Relaxed structures from a DFT study of Al(Me-amd) adsorbed on Al/Cu-terminated η2-CuAl(001) (axes b < c < a)

They can include metastable forms and reference structures, such as a clean host or a free molecule. Learned potentials proposed many of the starting structures, and made any amorphous part.

A slab (Al61C4Cu55H9N2), relaxed in rev-vdW-DF2 with the first 80 atoms held:
131
Lattice="11.861 0 0 -5.7262 10.3872 0 0 0 30" pbc="T T F"
Al 3.222 1.439 6
Cu 5.719 1.651 6.026
Al -0.295 3.516 6
Cu 2.202 3.728 6.026
Al 8.048 5.594 6
Cu -1.315 5.806 6.026
Al 4.531 7.671 6
Cu 7.028 7.883 6.026
Al 1.013 9.749 6
Cu 3.511 9.961 6.026
Al 8.217 1.863 6.053
Al 4.699 3.94 6.053
Al 1.182 6.018 6.053
Al -2.335 8.095 6.053
Al 6.008 10.173 6.053
Cu 1.074 1.818 7.314
Cu 9.417 3.895 7.314
Cu 5.9 5.973 7.314
Cu 2.382 8.05 7.314
Cu -1.135 10.128 7.314
Cu 10.333 1.429 7.399
Cu 6.815 3.507 7.399
Cu 3.298 5.584 7.399
Cu -0.219 7.662 7.399
Cu -3.737 9.739 7.399
Al 5.745 1.694 8.638
Al 2.228 3.772 8.638
Al -1.29 5.849 8.638
Al 7.054 7.926 8.638
Al 3.536 10.004 8.638
Al 2.954 0.985 8.86
Al -0.563 3.063 8.86
Al 7.78 5.14 8.86
Al 4.263 7.217 8.86
Al 0.745 9.295 8.86
Al 0.163 0.276 9.083
Al 8.507 2.353 9.083
Al 4.989 4.431 9.083
Al 1.472 6.508 9.083
Al -2.046 8.586 9.083
Cu 7.436 0.541 10.321
Cu 3.919 2.618 10.321
Cu 0.401 4.696 10.321
Cu -3.116 6.773 10.321
Cu 5.227 8.851 10.321
Cu 4.834 0.152 10.406
Cu 1.317 2.229 10.406
Cu -2.201 4.307 10.406
Cu 6.143 6.384 10.406
Cu 2.625 8.462 10.406
Al 9.552 0.107 11.668
Cu 0.189 0.319 11.694
Al 2.686 0.531 11.72
Al 6.035 2.185 11.668
Cu 8.532 2.397 11.694
Al -0.832 2.608 11.72
Al 2.517 4.262 11.668
Cu 5.015 4.474 11.694
Al 7.512 4.686 11.72
Al -1 6.34 11.668
Cu 1.497 6.551 11.694
Al 3.995 6.763 11.72
Al -4.518 8.417 11.668
Cu -2.02 8.629 11.694
Al 0.477 8.841 11.72
Cu 7.404 0.486 12.982
Cu 3.886 2.564 12.982
Cu 0.369 4.641 12.982
Cu -3.148 6.718 12.982
Cu 5.195 8.796 12.982
Cu 4.802 0.097 13.067
Cu 1.284 2.175 13.067
Cu -2.233 4.252 13.067
Cu 6.111 6.33 13.067
Cu 2.593 8.407 13.067
Al 0.214 0.362 14.305
Al 8.557 2.44 14.305
Al 5.04 4.517 14.305
Al 1.523 6.595 14.305
Al -1.995 8.672 14.305
Al 5.782 1.751 14.537
Al 2.264 3.852 14.516
Al -1.259 5.916 14.526
Al 3.591 10.074 14.527
Al 7.079 7.981 14.562
Al -0.525 3.113 14.747
Al 7.824 5.168 14.739
Al 4.267 7.272 14.736
Al 0.785 9.342 14.742
Al 2.966 1.052 14.812
Cu 10.265 1.296 16.058
Cu 6.725 3.368 16.066
Cu 3.219 5.439 16.071
Cu -0.295 7.522 16.055
Cu -3.843 9.602 16.103
Cu 7.707 0.983 16.172
Cu 4.171 3.055 16.186
Cu 0.653 5.144 16.16
Cu -2.882 7.212 16.16
Cu 5.516 9.29 16.213
Al -1.588 9.331 17.04
Al 8.935 3.073 17.103
Al 5.431 5.17 17.134
Al 1.899 7.227 17.116
Cu -0.484 3.245 17.25
Cu 7.881 5.285 17.239
Cu 4.359 7.371 17.217
Cu 0.854 9.459 17.245
Al 5.541 1.323 17.34
Al 1.964 3.368 17.275
Al -1.524 5.488 17.317
Al 3.323 9.617 17.292
Al 0.464 0.99 17.414
Cu 3.066 1.158 17.36
Al 6.86 7.544 17.487
Al -3.71 9.904 18.866
N 7.161 8.169 19.401
H 5.114 8.558 19.676
H -0.726 7.586 19.922
N -2.576 8.623 19.858
C -3.54 7.748 20.058
H -0.642 9.351 20.13
C 5.932 8.064 20.217
H 5.642 7.012 20.376
C -1.228 8.456 20.379
H 7.679 5.781 20.597
H -2.464 6.118 20.931
C -3.474 6.548 20.939
H 6.068 8.56 21.192
H -1.24 8.328 21.473
H -3.722 6.812 21.983

A slab (Al61C4Cu55H9N2), relaxed in rev-vdW-DF2 with the first 80 atoms held:
131
Lattice="11.861 0 0 -5.7262 10.3872 0 0 0 30" pbc="T T F"
Al 3.222 1.439 6
Cu 5.719 1.651 6.026
Al -0.295 3.516 6
Cu 2.202 3.728 6.026
Al 8.048 5.594 6
Cu -1.315 5.806 6.026
Al 4.531 7.671 6
Cu 7.028 7.883 6.026
Al 1.013 9.749 6
Cu 3.511 9.961 6.026
Al 8.217 1.863 6.053
Al 4.699 3.94 6.053
Al 1.182 6.018 6.053
Al -2.335 8.095 6.053
Al 6.008 10.173 6.053
Cu 1.074 1.818 7.314
Cu 9.417 3.895 7.314
Cu 5.9 5.973 7.314
Cu 2.382 8.05 7.314
Cu -1.135 10.128 7.314
Cu 10.333 1.429 7.399
Cu 6.815 3.507 7.399
Cu 3.298 5.584 7.399
Cu -0.219 7.662 7.399
Cu -3.737 9.739 7.399
Al 5.745 1.694 8.638
Al 2.228 3.772 8.638
Al -1.29 5.849 8.638
Al 7.054 7.926 8.638
Al 3.536 10.004 8.638
Al 2.954 0.985 8.86
Al -0.563 3.063 8.86
Al 7.78 5.14 8.86
Al 4.263 7.217 8.86
Al 0.745 9.295 8.86
Al 0.163 0.276 9.083
Al 8.507 2.353 9.083
Al 4.989 4.431 9.083
Al 1.472 6.508 9.083
Al -2.046 8.586 9.083
Cu 7.436 0.541 10.321
Cu 3.919 2.618 10.321
Cu 0.401 4.696 10.321
Cu -3.116 6.773 10.321
Cu 5.227 8.851 10.321
Cu 4.834 0.152 10.406
Cu 1.317 2.229 10.406
Cu -2.201 4.307 10.406
Cu 6.143 6.384 10.406
Cu 2.625 8.462 10.406
Al 9.552 0.107 11.668
Cu 0.189 0.319 11.694
Al 2.686 0.531 11.72
Al 6.035 2.185 11.668
Cu 8.532 2.397 11.694
Al -0.832 2.608 11.72
Al 2.517 4.262 11.668
Cu 5.015 4.474 11.694
Al 7.512 4.686 11.72
Al -1 6.34 11.668
Cu 1.497 6.551 11.694
Al 3.995 6.763 11.72
Al -4.518 8.417 11.668
Cu -2.02 8.629 11.694
Al 0.477 8.841 11.72
Cu 7.404 0.486 12.982
Cu 3.886 2.564 12.982
Cu 0.369 4.641 12.982
Cu -3.148 6.718 12.982
Cu 5.195 8.796 12.982
Cu 4.802 0.097 13.067
Cu 1.284 2.175 13.067
Cu -2.233 4.252 13.067
Cu 6.111 6.33 13.067
Cu 2.593 8.407 13.067
Al 0.214 0.362 14.305
Al 8.557 2.44 14.305
Al 5.04 4.517 14.305
Al 1.523 6.595 14.305
Al -1.995 8.672 14.305
Al 5.814 1.719 14.543
Al 2.216 3.844 14.543
Al -1.243 5.922 14.534
Al 7.09 7.987 14.532
Al 3.577 10.08 14.534
Al 2.957 0.99 14.697
Al 7.81 5.194 14.748
Al 4.296 7.27 14.747
Al -0.562 3.132 14.763
Al 0.806 9.33 14.763
Cu 4.131 2.978 15.944
Cu 6.712 3.39 16.034
Cu 3.245 5.437 16.033
Cu -3.827 9.588 16.043
Cu 10.267 1.293 16.078
Cu -0.308 7.539 16.078
Cu 7.682 1.023 16.241
Cu 0.704 5.144 16.24
Cu -2.866 7.207 16.191
Cu 5.486 9.28 16.19
Al 0.614 1.02 17.135
Al 8.952 3.084 17.094
Al 1.896 7.252 17.093
Al -1.613 9.34 17.135
Cu 3.022 1.101 17.194
Cu 7.844 5.263 17.249
Cu 4.339 7.334 17.248
Cu -0.383 3.228 17.273
Al -1.515 5.454 17.301
Al 6.763 7.435 17.266
Cu 0.802 9.534 17.274
Al 3.298 9.617 17.301
Al 5.518 1.557 17.493
Al 2.215 3.508 17.491
Al 5.271 4.909 17.454
C 4.695 3.937 19.217
N 5.233 2.501 19.264
N 3.178 3.716 19.262
Al 3.409 1.761 19.454
H 7.28 2.808 19.813
H 2.463 5.659 19.81
H 6.634 1.172 20.091
C 6.388 2.245 20.144
H 1.337 4.308 20.084
C 2.395 4.607 20.141
C 5.179 4.756 20.404
H 6.271 4.873 20.363
H 4.756 5.771 20.361
H 6.186 2.495 21.196
H 2.708 4.549 21.194
H 4.916 4.314 21.384

A slab (Al61C4Cu55H9N2), relaxed in rev-vdW-DF2 with the first 80 atoms held:
131
Lattice="11.861 0 0 -5.7262 10.3872 0 0 0 30" pbc="T T F"
Al 3.222 1.439 6
Cu 5.719 1.651 6.026
Al -0.295 3.516 6
Cu 2.202 3.728 6.026
Al 8.048 5.594 6
Cu -1.315 5.806 6.026
Al 4.531 7.671 6
Cu 7.028 7.883 6.026
Al 1.013 9.749 6
Cu 3.511 9.961 6.026
Al 8.217 1.863 6.053
Al 4.699 3.94 6.053
Al 1.182 6.018 6.053
Al -2.335 8.095 6.053
Al 6.008 10.173 6.053
Cu 1.074 1.818 7.314
Cu 9.417 3.895 7.314
Cu 5.9 5.973 7.314
Cu 2.382 8.05 7.314
Cu -1.135 10.128 7.314
Cu 10.333 1.429 7.399
Cu 6.815 3.507 7.399
Cu 3.298 5.584 7.399
Cu -0.219 7.662 7.399
Cu -3.737 9.739 7.399
Al 5.745 1.694 8.638
Al 2.228 3.772 8.638
Al -1.29 5.849 8.638
Al 7.054 7.926 8.638
Al 3.536 10.004 8.638
Al 2.954 0.985 8.86
Al -0.563 3.063 8.86
Al 7.78 5.14 8.86
Al 4.263 7.217 8.86
Al 0.745 9.295 8.86
Al 0.163 0.276 9.083
Al 8.507 2.353 9.083
Al 4.989 4.431 9.083
Al 1.472 6.508 9.083
Al -2.046 8.586 9.083
Cu 7.436 0.541 10.321
Cu 3.919 2.618 10.321
Cu 0.401 4.696 10.321
Cu -3.116 6.773 10.321
Cu 5.227 8.851 10.321
Cu 4.834 0.152 10.406
Cu 1.317 2.229 10.406
Cu -2.201 4.307 10.406
Cu 6.143 6.384 10.406
Cu 2.625 8.462 10.406
Al 9.552 0.107 11.668
Cu 0.189 0.319 11.694
Al 2.686 0.531 11.72
Al 6.035 2.185 11.668
Cu 8.532 2.397 11.694
Al -0.832 2.608 11.72
Al 2.517 4.262 11.668
Cu 5.015 4.474 11.694
Al 7.512 4.686 11.72
Al -1 6.34 11.668
Cu 1.497 6.551 11.694
Al 3.995 6.763 11.72
Al -4.518 8.417 11.668
Cu -2.02 8.629 11.694
Al 0.477 8.841 11.72
Cu 7.404 0.486 12.982
Cu 3.886 2.564 12.982
Cu 0.369 4.641 12.982
Cu -3.148 6.718 12.982
Cu 5.195 8.796 12.982
Cu 4.802 0.097 13.067
Cu 1.284 2.175 13.067
Cu -2.233 4.252 13.067
Cu 6.111 6.33 13.067
Cu 2.593 8.407 13.067
Al 0.214 0.362 14.305
Al 8.557 2.44 14.305
Al 5.04 4.517 14.305
Al 1.523 6.595 14.305
Al -1.995 8.672 14.305
Al 5.788 1.761 14.515
Al 2.263 3.836 14.535
Al -1.253 5.906 14.532
Al 7.101 8.014 14.507
Al 3.552 10.046 14.587
Al 2.984 1.034 14.749
Al -0.539 3.094 14.734
Al 7.809 5.18 14.743
Al 0.742 9.354 14.739
Al 4.336 7.267 14.806
Cu 10.285 1.262 16.113
Cu 6.731 3.36 16.06
Cu 3.215 5.446 16.079
Cu -0.313 7.524 16.053
Cu -3.843 9.627 16.077
Cu 7.687 0.973 16.165
Cu 4.172 3.048 16.157
Cu 0.668 5.145 16.177
Cu -2.852 7.202 16.161
Cu 5.478 9.296 16.162
Al 8.942 3.065 17.083
Al 1.89 7.255 17.119
Al -1.654 9.29 17.131
Cu -0.465 3.221 17.208
Al 5.401 5.106 17.165
Cu 7.875 5.267 17.248
Al 6.823 7.478 17.204
Cu 0.793 9.449 17.245
Cu 3.054 1.132 17.254
Al 5.515 1.307 17.302
Al 1.979 3.338 17.276
Al -1.516 5.466 17.315
Cu 4.344 7.34 17.343
Al 0.575 0.925 17.432
Al 3.21 9.694 17.518
Al 5.311 9.056 18.867
N 0.133 0.417 19.359
H 10.599 1.982 19.535
N 6.902 8.781 20.011
C -0.444 1.546 20.123
C -4.657 10.058 20.09
H -3.127 7.717 20.151
H 0.304 2.337 20.297
H 7.253 6.758 20.368
H 2.43 1.268 20.515
C -4.141 7.726 20.587
H -2.652 10.024 20.832
C 2.176 0.268 20.89
H 11.017 1.197 21.09
H -4.057 7.848 21.679
H 1.894 0.349 21.956

A slab (Al61C4Cu55H9N2), relaxed in rev-vdW-DF2 with the first 80 atoms held:
131
Lattice="11.861 0 0 -5.7262 10.3872 0 0 0 30" pbc="T T F"
Al 3.222 1.439 6
Cu 5.719 1.651 6.026
Al -0.295 3.516 6
Cu 2.202 3.728 6.026
Al 8.048 5.594 6
Cu -1.315 5.806 6.026
Al 4.531 7.671 6
Cu 7.028 7.883 6.026
Al 1.013 9.749 6
Cu 3.511 9.961 6.026
Al 8.217 1.863 6.053
Al 4.699 3.94 6.053
Al 1.182 6.018 6.053
Al -2.335 8.095 6.053
Al 6.008 10.173 6.053
Cu 1.074 1.818 7.314
Cu 9.417 3.895 7.314
Cu 5.9 5.973 7.314
Cu 2.382 8.05 7.314
Cu -1.135 10.128 7.314
Cu 10.333 1.429 7.399
Cu 6.815 3.507 7.399
Cu 3.298 5.584 7.399
Cu -0.219 7.662 7.399
Cu -3.737 9.739 7.399
Al 5.745 1.694 8.638
Al 2.228 3.772 8.638
Al -1.29 5.849 8.638
Al 7.054 7.926 8.638
Al 3.536 10.004 8.638
Al 2.954 0.985 8.86
Al -0.563 3.063 8.86
Al 7.78 5.14 8.86
Al 4.263 7.217 8.86
Al 0.745 9.295 8.86
Al 0.163 0.276 9.083
Al 8.507 2.353 9.083
Al 4.989 4.431 9.083
Al 1.472 6.508 9.083
Al -2.046 8.586 9.083
Cu 7.436 0.541 10.321
Cu 3.919 2.618 10.321
Cu 0.401 4.696 10.321
Cu -3.116 6.773 10.321
Cu 5.227 8.851 10.321
Cu 4.834 0.152 10.406
Cu 1.317 2.229 10.406
Cu -2.201 4.307 10.406
Cu 6.143 6.384 10.406
Cu 2.625 8.462 10.406
Al 9.552 0.107 11.668
Cu 0.189 0.319 11.694
Al 2.686 0.531 11.72
Al 6.035 2.185 11.668
Cu 8.532 2.397 11.694
Al -0.832 2.608 11.72
Al 2.517 4.262 11.668
Cu 5.015 4.474 11.694
Al 7.512 4.686 11.72
Al -1 6.34 11.668
Cu 1.497 6.551 11.694
Al 3.995 6.763 11.72
Al -4.518 8.417 11.668
Cu -2.02 8.629 11.694
Al 0.477 8.841 11.72
Cu 7.404 0.486 12.982
Cu 3.886 2.564 12.982
Cu 0.369 4.641 12.982
Cu -3.148 6.718 12.982
Cu 5.195 8.796 12.982
Cu 4.802 0.097 13.067
Cu 1.284 2.175 13.067
Cu -2.233 4.252 13.067
Cu 6.111 6.33 13.067
Cu 2.593 8.407 13.067
Al 0.214 0.362 14.305
Al 8.557 2.44 14.305
Al 5.04 4.517 14.305
Al 1.523 6.595 14.305
Al -1.995 8.672 14.305
Al -1.232 5.918 14.514
Al 7.088 7.985 14.524
Al 3.569 10.087 14.514
Al 5.793 1.742 14.563
Al 2.246 3.836 14.563
Al 7.81 5.187 14.742
Al 4.29 7.266 14.742
Al 2.981 1.031 14.771
Al -0.554 3.13 14.753
Al 0.8 9.335 14.753
Cu 10.228 1.304 16.047
Cu -0.278 7.509 16.047
Cu -3.827 9.587 16.037
Cu 4.168 3.041 16.115
Cu 6.719 3.39 16.072
Cu 3.242 5.443 16.072
Cu 7.653 1.017 16.238
Cu 0.714 5.116 16.238
Cu -2.832 7.211 16.153
Cu 5.474 9.31 16.153
Al 0.575 1.002 17.079
Al 8.923 3.076 17.132
Al 1.904 7.221 17.132
Al -1.609 9.296 17.079
Al 5.46 5.228 17.233
Cu 7.922 5.316 17.232
Cu 4.349 7.427 17.232
Cu 3.013 1.084 17.264
Cu -0.459 3.206 17.259
Al -1.482 5.459 17.296
Al 6.842 7.568 17.289
Cu 0.82 9.455 17.259
Al 3.287 9.648 17.296
Al 5.481 1.32 17.508
Al 2.028 3.359 17.508
Al 4.618 3.8 19.064
C 3.374 1.695 19.194
N 4.898 1.892 19.294
N 2.811 3.126 19.294
H 1.724 0.639 20.086
H -2.48 10.128 20.086
C 2.811 0.742 20.225
H 6.671 1.679 20.4
H 1.769 4.575 20.401
C 5.611 1.395 20.489
C 2.032 3.51 20.489
H 5.564 0.297 20.557
H 1.092 2.938 20.557
H 2.992 1.048 21.272
H 5.221 1.825 21.426
H 2.596 3.375 21.426

A slab (Al61C4Cu55H9N2), relaxed in rev-vdW-DF2 with the first 80 atoms held:
131
Lattice="11.861 0 0 -5.7262 10.3872 0 0 0 30" pbc="T T F"
Al 3.222 1.439 6
Cu 5.719 1.651 6.026
Al -0.295 3.516 6
Cu 2.202 3.728 6.026
Al 8.048 5.594 6
Cu -1.315 5.806 6.026
Al 4.531 7.671 6
Cu 7.028 7.883 6.026
Al 1.013 9.749 6
Cu 3.511 9.961 6.026
Al 8.217 1.863 6.053
Al 4.699 3.94 6.053
Al 1.182 6.018 6.053
Al -2.335 8.095 6.053
Al 6.008 10.173 6.053
Cu 1.074 1.818 7.314
Cu 9.417 3.895 7.314
Cu 5.9 5.973 7.314
Cu 2.382 8.05 7.314
Cu -1.135 10.128 7.314
Cu 10.333 1.429 7.399
Cu 6.815 3.507 7.399
Cu 3.298 5.584 7.399
Cu -0.219 7.662 7.399
Cu -3.737 9.739 7.399
Al 5.745 1.694 8.638
Al 2.228 3.772 8.638
Al -1.29 5.849 8.638
Al 7.054 7.926 8.638
Al 3.536 10.004 8.638
Al 2.954 0.985 8.86
Al -0.563 3.063 8.86
Al 7.78 5.14 8.86
Al 4.263 7.217 8.86
Al 0.745 9.295 8.86
Al 0.163 0.276 9.083
Al 8.507 2.353 9.083
Al 4.989 4.431 9.083
Al 1.472 6.508 9.083
Al -2.046 8.586 9.083
Cu 7.436 0.541 10.321
Cu 3.919 2.618 10.321
Cu 0.401 4.696 10.321
Cu -3.116 6.773 10.321
Cu 5.227 8.851 10.321
Cu 4.834 0.152 10.406
Cu 1.317 2.229 10.406
Cu -2.201 4.307 10.406
Cu 6.143 6.384 10.406
Cu 2.625 8.462 10.406
Al 9.552 0.107 11.668
Cu 0.189 0.319 11.694
Al 2.686 0.531 11.72
Al 6.035 2.185 11.668
Cu 8.532 2.397 11.694
Al -0.832 2.608 11.72
Al 2.517 4.262 11.668
Cu 5.015 4.474 11.694
Al 7.512 4.686 11.72
Al -1 6.34 11.668
Cu 1.497 6.551 11.694
Al 3.995 6.763 11.72
Al -4.518 8.417 11.668
Cu -2.02 8.629 11.694
Al 0.477 8.841 11.72
Cu 7.404 0.486 12.982
Cu 3.886 2.564 12.982
Cu 0.369 4.641 12.982
Cu -3.148 6.718 12.982
Cu 5.195 8.796 12.982
Cu 4.802 0.097 13.067
Cu 1.284 2.175 13.067
Cu -2.233 4.252 13.067
Cu 6.111 6.33 13.067
Cu 2.593 8.407 13.067
Al 0.214 0.362 14.305
Al 8.557 2.44 14.305
Al 5.04 4.517 14.305
Al 1.523 6.595 14.305
Al -1.995 8.672 14.305
Al 2.253 3.838 14.522
Al -1.256 5.914 14.527
Al 7.091 7.997 14.514
Al 3.59 10.1 14.492
Al 5.769 1.698 14.615
Al 2.941 1.029 14.731
Al -0.545 3.106 14.743
Al 7.793 5.19 14.754
Al 4.296 7.269 14.752
Al 0.801 9.321 14.753
Cu 10.231 1.298 16.082
Cu 4.163 3.01 16.068
Cu 6.762 3.36 16.064
Cu 3.224 5.436 16.053
Cu -0.322 7.519 16.073
Cu -3.821 9.586 16.063
Cu 7.669 0.994 16.184
Cu 0.659 5.128 16.159
Cu -2.88 7.186 16.186
Cu 5.484 9.279 16.152
Al 0.584 0.982 17.112
Al 1.873 7.207 17.119
Al -1.622 9.328 17.124
Cu 3.04 1.137 17.232
Cu -0.436 3.206 17.24
Cu 0.814 9.456 17.244
Al 3.283 9.585 17.202
Al 2.042 3.394 17.311
Cu 7.831 5.236 17.27
Al -1.559 5.39 17.258
Cu 4.333 7.362 17.256
Al 6.775 7.477 17.255
Al 8.948 2.941 17.429
Al 5.264 5.062 17.381
Al 5.516 1.38 17.601
Al 6.581 3.41 18.913
H 8.262 0.481 19.436
N 8.523 2.56 19.4
H 9.961 0.989 19.688
C 8.908 1.234 19.914
N 7.669 4.435 20.218
C 8.681 3.605 20.292
H 6.678 6.211 20.64
H -3.409 6.371 20.567
H -1.477 4.709 20.911
C 7.626 5.718 20.893
H 8.744 1.167 21.001
H -1.285 2.948 21.074
C -1.996 3.774 21.185
H 7.682 5.595 21.987
H 9.566 3.865 22.241
